First-principles data

We ran RPBE//r2SCAN+rVV10 on the etch step COF2(g) → COF (on 1 As) + F (on 1 In) (COF2 breaking its C-F bond) on bare In0.5Ga0.5As(110) (1.46 nm² cell) (remark: not checked against measurements; the adsorbed state is a chemically bound adduct; the alloy is an ordered stand-in; the path starts from an adduct) and found that its reactant adsorption energy (negative if bound) is 0.21 eV.